First-principles data

compound	case	theory	remark	result
clean Cu(111) surface	reaction HfCp(NMe2)3 → C11H22HfN3* + H* (by C-H scission; HfCp(NMe2)3 = (cyclopentadienyl)tris(dimethylamido)hafnium) at a full inhibitor layer of methanesulfonic acid (bound by MeSO3H → CH3SO3* + ½ H2; 5.4 per nm²), less one molecule per cell,, 1.48 nm² cell, gas at 10 Pa	transition-state theory on rev-vdW-DF2//r2SCAN+rVV10	not checked against measurements; an unconfirmed saddle; the inhibitors move aside, over an unknown barrier; the reference layer relaxed to a lower form; with estimated vibrations	activation energy of the reaction from the adsorbed state, from the local Arrhenius slope at 250 °C 0.60 eV; log10(k/s⁻¹) from the adsorbed state at 250 °C 6.9; log10 of the reverse rate constant in s⁻¹ at 250 °C 4.1; log10 of the reaction probability at 250 °C -6.3
amorphous Si3N4 with 4.3 NH2 and 4.3 NH per nm²	reaction [C5H9O2]* + Hf(NMe2)4 → NMe2* + [C5H9O2]Hf(NMe2)3 (Hf(NMe2)4 = tetrakis(dimethylamido)hafnium) at a full inhibitor layer of pivalic acid (bound by tBuCOOH + NH2* → C5H9O2* + NH3; 3.4 per nm²), 1.16 nm² cell, gas at 10 Pa	transition-state theory on ωB97M-V//r2SCAN+rVV10	not checked against measurements; from a constrained structure, not a true saddle; its edge-sharing tetrahedra may be unusually reactive; one patch of a glass that a learned potential made; other bonds change too; the slab has a lower form; with estimated vibrations	activation energy of the reaction from the adsorbed state, from the local Arrhenius slope at 250 °C 5.69 eV; log10(k/s⁻¹) from the adsorbed state at 250 °C -46.2; log10 of the reaction probability at 250 °C -59.1
bare W(110)	reaction MoCl5 → MoCl4* + Cl*, 1.13 nm² cell, gas at 10 Pa	transition-state theory on optB88-vdW//r2SCAN+rVV10	r2SCAN+rVV10 missed its lab check on sticking probabilities; a lower, reacted state exists	activation energy of the reaction from the adsorbed state, from the local Arrhenius slope at 250 °C 0.05 eV; log10(k/s⁻¹) from the adsorbed state at 250 °C 12.0; log10 of the reverse rate constant in s⁻¹ at 250 °C 11.0; log10 of the site-normalized forward reaction rate in s⁻¹ at 250 °C, treating the reaction as irreversible 4.1
a-SiO2 (4.1 OH/nm²)	reaction O-H* + Mo(PhEt)2 → O-Mo(PhEt)(PhEt·H)* (Mo(PhEt)2 = bis(ethylbenzene)molybdenum) at a full inhibitor layer of (dimethylamino)trimethylsilane (bound by SiMe3(NMe2) + H* → SiC3H9* + C2H7N; 2.8 per nm²), less one molecule per cell,, 1.45 nm² cell, gas at 10 Pa	transition-state theory on rev-vdW-DF2//r2SCAN+rVV10	not checked against measurements; a spectator ligand has slipped on or left its metal; from a constrained structure, not a true saddle; one patch of a glass that a learned potential made; the slab has a lower form; with estimated vibrations	activation energy of the reaction from the adsorbed state, from the local Arrhenius slope at 250 °C 2.52 eV; log10(k/s⁻¹) from the adsorbed state at 250 °C -11.5; log10 of the reverse rate constant in s⁻¹ at 250 °C -1.5; log10 of the reaction probability at 250 °C -23.6
amorphous TiO2 with 4.1 OH per nm²	reaction O-H* + HfCl4 → O-HfCl3* + HCl at a full inhibitor layer of pyridine (bound by pyridine + H* → C5H6N*; 1.4 per nm²), less one molecule per cell,, 1.46 nm² cell, gas at 10 Pa	transition-state theory on HSE06-D3(BJ)//r2SCAN+rVV10	not checked against measurements; one patch of a glass that a learned potential made; with estimated vibrations	activation energy of the reaction from the adsorbed state, from the local Arrhenius slope at 250 °C 1.45 eV; log10(k/s⁻¹) from the adsorbed state at 250 °C -0.8; log10 of the reverse rate constant in s⁻¹ at 250 °C 10.2; Arrhenius desorption energy E_des of the gaseous product, T = 250 °C 0.40 eV; log10 of the desorption rate constant of the gaseous product in s⁻¹ at 250 °C 11.9; log10 of the reaction probability at 250 °C 0.0
a-HfO2 (6.7 OH/nm²)	reaction [C5H9O2]* + HfCp(NMe2)3 → NMe2* + [C5H9O2]Hf(C5H5)(NMe2)2* (HfCp(NMe2)3 = (cyclopentadienyl)tris(dimethylamido)hafnium) at a full inhibitor layer of pivalic acid (bound by tBuCOOH + OH* → C5H9O2* + H2O; 3.3 per nm²), less one molecule per cell,, 1.19 nm² cell, gas at 10 Pa	transition-state theory on optB88-vdW//r2SCAN+rVV10	not checked against measurements; an unconfirmed saddle; one patch of a glass that a learned potential made; with estimated vibrations	activation energy of the reaction from the adsorbed state, from the local Arrhenius slope at 250 °C 2.05 eV; log10(k/s⁻¹) from the adsorbed state at 250 °C -10.2; log10 of the reaction probability at 250 °C -16.9
amorphous Al2O3 with 7.2 OH per nm²	reaction O-H* + Mo(NMe2)4 → O-Mo(NMe2)3* + HNMe2 (Mo(NMe2)4 = tetrakis(dimethylamido)molybdenum) at a full inhibitor layer of bis(dimethylamino)dimethylsilane (bound by SiMe2(NMe2)2 + H* → SiC4H12N* + C2H7N; 1.8 per nm²), less one molecule per cell,, 1.11 nm² cell, gas at 10 Pa	transition-state theory on HSE06-D3(BJ)//r2SCAN+rVV10	not checked against measurements; an unconfirmed saddle; its electronic state is in doubt; one patch of a glass that a learned potential made; the slab has a lower form; with estimated vibrations	activation energy of the reaction from the adsorbed state, from the local Arrhenius slope at 250 °C 0.59 eV; log10(k/s⁻¹) from the adsorbed state at 250 °C 7.4
hydroxylated m-ZrO2(-111) surface (4.5 bridging OH/nm²)	reaction C6H11O* + H2O → C6H12O + OH* at a full inhibitor layer of 3-hexyne (bound by hexyne + H* → C6H11*; 3.0 per nm²), 1.33 nm² cell, gas at 10 Pa	transition-state theory on rev-vdW-DF2//r2SCAN+rVV10	r2SCAN+rVV10 missed its lab check on layers' densities and losses; the top comes before the co-reactant splits	activation energy of the reaction from the adsorbed state, from the local Arrhenius slope at 250 °C 1.48 eV; log10(k/s⁻¹) from the adsorbed state at 250 °C -1.4; log10 of the reverse rate constant in s⁻¹ at 250 °C 5.5; log10 of the reaction probability at 250 °C -8.5
TiN(111), with a full layer of O in the places of the next N, and H on one O in three, carrying the product of O-H* + RuCp2 → O-Ru(C5H5)* + CpH	reaction Ru(C5H5)* + H2 → RuH(C5H5)* + H* (with that H on an atom that held the fragment), 0.93 nm² cell, gas at 10 Pa	transition-state theory on r2SCAN+rVV10	not checked against measurements	activation energy of the reaction from the adsorbed state, from the local Arrhenius slope at 250 °C 0.66 eV; log10 of the pre-exponential factor for the reaction from the adsorbed state in s⁻¹ at 250 °C 11.7; log10(k/s⁻¹) from the adsorbed state at 250 °C 5.3; log10 of the reverse rate constant in s⁻¹ at 250 °C 13.0; log10 of the site-normalized forward reaction rate in s⁻¹ at 250 °C, treating the reaction as irreversible -2.6
dimerized (100) face of Si0.5Ge0.5 (2×1 reconstruction, every dimer atom singly H-terminated)	reaction Ge2H6 → GeH2(GeH3)* + H* (opening one of the surface's Si-Ge bonds), 1.22 nm² cell, gas at 10 Pa	transition-state theory on rev-vdW-DF2//r2SCAN+rVV10	this method missed its lab check on sticking probabilities; one random arrangement of the alloy; with estimated vibrations	activation energy of the reaction from the adsorbed state, from the local Arrhenius slope at 250 °C 1.79 eV; log10(k/s⁻¹) from the adsorbed state at 250 °C -4.5; log10 of the reverse rate constant in s⁻¹ at 250 °C -6.2; log10 of the reaction probability at 250 °C -18.0
dimerized Si(100)-(2×1) surface saturated with one H atom per dimer atom	reaction aniline → NHPh* + H* (by N-H scission, opening one of the surface's Si-Si bonds), 1.18 nm² cell, gas at 10 Pa	transition-state theory on rev-vdW-DF2//r2SCAN+rVV10	this method missed its lab check on sticking probabilities; the saddle covers only part of the step	activation energy of the reaction from the adsorbed state, from the local Arrhenius slope at 250 °C 1.02 eV; log10(k/s⁻¹) from the adsorbed state at 250 °C 1.4; log10 of the reverse rate constant in s⁻¹ at 250 °C 0.0; log10 of the site-normalized forward reaction rate in s⁻¹ at 250 °C, treating the reaction as irreversible -7.8
bare Mo(110)	reaction Ru(dmbd)(CO)3 → Ru(CO)3* + dmbd* (Ru(dmbd)(CO)3 = tricarbonyl(2,3-dimethylbutadiene)ruthenium), 1.12 nm² cell, gas at 10 Pa	transition-state theory on rev-vdW-DF2//r2SCAN+rVV10	this method missed its lab check on sticking probabilities; from a constrained structure, not a true saddle; with estimated vibrations	activation energy of the reaction from the adsorbed state, from the local Arrhenius slope at 250 °C 0.89 eV; log10(k/s⁻¹) from the adsorbed state at 250 °C 4.3; log10 of the reverse rate constant in s⁻¹ at 250 °C 0.1; log10 of the reaction probability at 250 °C 0.0
clean Ru(0001) surface	reaction SiH2(NEt2)2 → SiH(NEt2)2* + H* (SiH2(NEt2)2 = bis(diethylamino)silane) at a full inhibitor layer of (dimethylamino)trimethylsilane (bound by SiMe3(NMe2) → SiC5H14N* + ½ H2; 1.9 per nm²), less one molecule per cell,, 1.57 nm² cell, gas at 10 Pa	transition-state theory on r2SCAN+rVV10	not checked against measurements; the inhibitors move aside, over an unknown barrier; with estimated vibrations	activation energy of the reaction from the adsorbed state, from the local Arrhenius slope at 250 °C 0.04 eV; log10 of the pre-exponential factor for the reaction from the adsorbed state in s⁻¹ at 250 °C 13.1; log10(k/s⁻¹) from the adsorbed state at 250 °C 12.7; log10 of the reverse rate constant in s⁻¹ at 250 °C 11.9; log10 of the reaction probability at 250 °C 0.0
bare tetragonal W2N(001), of the β-Mo2N type	reaction SiMe3(NMe2) → C5H14NSi* + H* (by C-H scission, on the surface's metal atoms; SiMe3(NMe2) = (dimethylamino)trimethylsilane), 1.46 nm² cell, gas at 10 Pa	transition-state theory on r2SCAN+rVV10	this method missed its lab check on sticking probabilities; a structure isn't fully relaxed; the slab has a lower form	activation energy of the reaction from the adsorbed state, from the local Arrhenius slope at 250 °C 0.33 eV; log10 of the pre-exponential factor for the reaction from the adsorbed state in s⁻¹ at 250 °C 12.2; log10(k/s⁻¹) from the adsorbed state at 250 °C 9.0; log10 of the reverse rate constant in s⁻¹ at 250 °C -2.6; log10 of the reaction probability at 250 °C 0.0
AlN(0001), with NH2 on three in four of the top Al atoms and NH3 on the rest	reaction N-H* + Ru(EtCp)(dmpd) → N-Ru(EtCp)* + Hdmpd (Ru(EtCp)(dmpd) = (2,4-dimethylpentadienyl)(ethylcyclopentadienyl)ruthenium), 1.00 nm² cell, gas at 10 Pa	transition-state theory on optB88-vdW//r2SCAN+rVV10	r2SCAN+rVV10 missed its lab check on sticking probabilities; a higher saddle may lie on the way; crowded by its periodic images; the polar slab has an unscreened field	activation energy of the reaction from the adsorbed state, from the local Arrhenius slope at 250 °C 2.56 eV; log10(k/s⁻¹) from the adsorbed state at 250 °C -11.9; log10 of the reverse rate constant in s⁻¹ at 250 °C 7.4; log10 of the reaction probability at 250 °C -21.2